Computed values

With PBEsol, we obtain for ScY3Mg2 (P4/mmm, #123) (ε_[100] = -3%, uniaxial) (remark: without LO-TO splitting) an ω_max(Γ) of 228 cm⁻¹.
With MACE-MPA-0 (machine-learned potential), we obtain for SnMgCuAgTe4 (I-4, #82) (ε_[001] = +2%, uniaxial) (remark: without LO-TO splitting) an ω_max(Γ) of 227 cm⁻¹.